- gas-phase dissociation SnPhCl3 → SnPhCl2 + Cl: ωB97M-V//ωB97X-D3(BJ) (remark: not checked against measurements) ΔE_diss(0 K) 3.76 eV
- reaction SiCl₂I(g) → SiCl₂(g) + I(g): B2GP-PLYP-D3(BJ)//ωB97X-D3(BJ) (remark: not checked against measurements) ΔE_diss(0 K) 1.45 eV
- reaction HOBr(g) → OH(g) + Br(g): B2GP-PLYP-D3(BJ)//ωB97X-D3(BJ) (remark: not checked against measurements) ΔE_diss(0 K) 1.97 eV
- gas-phase dissociation Ru(Me-amd)2(CO) → Ru(Me-amd)(CO) + Me-amd, Me-amd: N,N'-dimethylacetamidinato: r2SCAN-D4//ωB97X-D3(BJ) (remark: not checked against measurements) ΔE_diss(0 K) 3.56 eV
- gas-phase dissociation SiCl2(py) → SiCl(py) + Cl, py: pyridine: ωB97M-V//ωB97X-D3(BJ) (remark: not checked against measurements) ΔE_diss(0 K) 4.18 eV
- reaction CF₃CH₂OH(g) → OCH₂CF₃(g) + H(g), parent molecule: 2,2,2-trifluoroethanol: r2SCAN-D4//ωB97X-D3(BJ) (remark: not checked against measurements) ΔE_diss(0 K) 4.27 eV
- reaction HfF₂Cl(g) → HfF₂(g) + Cl(g): ωB97M-V//ωB97X-D3(BJ) (remark: not checked against measurements; the spin-orbit correction may lower a closed shell slightly too much) ΔE_diss(0 K) 4.99 eV
- the gas-phase dissociation GeCpCl3 → GeCl3 + Cp: PBE0-D3(BJ)//ωB97X-D3(BJ) (remark: not checked against measurements) ΔE_diss(0 K) 2.47 eV
- gas-phase dissociation SnMe3(NH2) → SnMe3 + NH2: CCSD(T)//ωB97X-D3(BJ) (remark: not checked against measurements) ΔE_diss(0 K) 3.35 eV
- gas-phase dissociation HfCl3(Me-amd) → HfCl3 + Me-amd, Me-amd: N,N'-dimethylacetamidinato: r2SCAN-D4//ωB97X-D3(BJ) (remark: not checked against measurements) ΔE_diss(0 K) 4.94 eV
- the gas-phase dissociation SeEtF → SeEt + F: r2SCAN-D4//ωB97X-D3(BJ) (remark: not checked against measurements) ΔE_diss(0 K) 3.47 eV
- gas-phase dissociation SnH3Me → SnH2Me + H: B2GP-PLYP-D3(BJ)//ωB97X-D3(BJ) (remark: not checked against measurements) ΔE_diss(0 K) 3.16 eV
- the gas-phase dissociation ReO2Br → ReO2 + Br: B2GP-PLYP-D3(BJ)//ωB97X-D3(BJ) (remark: not checked against measurements) ΔE_diss(0 K) 4.38 eV
- unimolecular decomposition of CH₂FCH=CH₂ to CHFCHCH₂ + H in the gas phase, parent molecule: 3-fluoropropene: CCSD(T)//ωB97X-D3(BJ) (remark: not checked against measurements) ΔE_diss(0 K) 3.59 eV
- gas-phase dissociation MoCpMe(CO)3 → MoCp(CO)3 + CH3: ωB97M-V//ωB97X-D3(BJ) (remark: not checked against measurements) ΔE_diss(0 K) 1.93 eV
- reaction SbH₂(SiH₃)(g) → SbH₂(g) + SiH₃(g): CCSD(T)//ωB97X-D3(BJ) (remark: not checked against measurements) ΔE_diss(0 K) 2.40 eV
- gas-phase dissociation GaMe3(NMe3) → GaMe2(NMe3) + CH3: ωB97M-V//ωB97X-D3(BJ) (remark: not checked against measurements) ΔE_diss(0 K) 3.38 eV
- gas-phase dissociation WCl5(PMe3) → WCl5 + PMe3: PBE0-D3(BJ)//ωB97X-D3(BJ) (remark: not checked against measurements) ΔE_diss(0 K) 1.64 eV
- the gas-phase dissociation AlH2(iBu) → AlH(iBu) + H: r2SCAN-D4//ωB97X-D3(BJ) (remark: not checked against measurements) ΔE_diss(0 K) 3.40 eV
- gas-phase dissociation Ta(CH2Ph)Cl4 → Ta(CH2Ph)Cl3 + Cl: ωB97M-V//ωB97X-D3(BJ) (remark: not checked against measurements) ΔE_diss(0 K) 3.70 eV
- In(O₂CH)(g) dissociating to In(g) and O₂CH(g): B2GP-PLYP-D3(BJ)//ωB97X-D3(BJ) (remark: not checked against measurements) ΔE_diss(0 K) 4.66 eV
- reaction GaCl₃(PH₃)(g) → GaCl₃(g) + PH₃(g): B2GP-PLYP-D3(BJ)//ωB97X-D3(BJ) (remark: not checked against measurements) ΔE_diss(0 K) 0.77 eV
- reaction SnI₄(g) → SnI₃(g) + I(g): CCSD(T)//ωB97X-D3(BJ) (remark: not checked against measurements) ΔE_diss(0 K) 2.24 eV
- reaction SiF₂ClBr(g) → SiF₂Cl(g) + Br(g): B2GP-PLYP-D3(BJ)//ωB97X-D3(BJ) (remark: not checked against measurements) ΔE_diss(0 K) 4.08 eV
- gas-phase dissociation SeMe(NHMe) → SeMe + NHMe: B2GP-PLYP-D3(BJ)//ωB97X-D3(BJ) (remark: not checked against measurements) ΔE_diss(0 K) 2.18 eV
- the gas-phase dissociation Ti(NH2)2 → Ti(NH2) + NH2: CCSD(T)//ωB97X-D3(BJ) (remark: not checked against measurements) ΔE_diss(0 K) 4.21 eV
- the gas-phase dissociation GeH2(AsH3) → GeH(AsH3) + H: r2SCAN-D4//ωB97X-D3(BJ) (remark: not checked against measurements) ΔE_diss(0 K) 2.84 eV
- the gas-phase dissociation Mo(EtCp)(CO) → Mo(CO) + EtCp: PBE0-D3(BJ)//ωB97X-D3(BJ) (remark: not checked against measurements) ΔE_diss(0 K) 3.98 eV
- reaction MoH(CO)₄(g) → MoH(CO)₃(g) + CO(g): r2SCAN-D4//ωB97X-D3(BJ) (remark: not checked against measurements) ΔE_diss(0 K) 1.68 eV
- reaction PHBr₂(g) → PHBr(g) + Br(g): CCSD(T)//ωB97X-D3(BJ) (remark: not checked against measurements) ΔE_diss(0 K) 2.61 eV
- gas-phase dissociation Rh(EtCp)(CO)2 → Rh(CO)2 + EtCp: r2SCAN-D4//ωB97X-D3(BJ) (remark: not checked against measurements) ΔE_diss(0 K) 3.71 eV
- gas-phase diatomic SbH dissociating to Sb + H: B2GP-PLYP-D3(BJ)//ωB97X-D3(BJ) (remark: not checked against measurements) ΔE_diss(0 K) 2.41 eV